{"compound": "orthorhombic YbB₄O₇", "space_group": "Pmn2₁", "method": "r²SCAN", "formation energy [eV per atom]": -2.8}
{"compound": "tetragonal Na₂LiCuO₂", "space_group": "P4₂/mnm", "method": "r²SCAN", "formation energy [eV per atom]": -1.4}
{"compound": "monoclinic ordered Ti₂Se₂.₅S₀.₅", "space_group": "C2/m", "method": "r²SCAN", "formation energy [eV per atom]": -1.3}
{"compound": "orthorhombic ScFe₂Ge₂", "space_group": "Pbcm", "method": "r²SCAN", "formation energy [eV per atom]": -0.4}
{"compound": "cubic Sr₆Ga₂N", "space_group": "Fm3̄m", "method": "r²SCAN", "formation energy [eV per atom]": -0.4}
{"compound": "orthorhombic Ru₆GaAl₅", "space_group": "Immm", "method": "r²SCAN", "formation energy [eV per atom]": -0.7}
{"compound": "Zr2W2C3", "space_group": "C2/m", "method": "r²SCAN", "formation energy [eV per atom]": -0.6}
{"compound": "tetragonal CuAl₂S₄", "space_group": "I4̄2m", "method": "r²SCAN", "formation energy [eV per atom]": -0.9}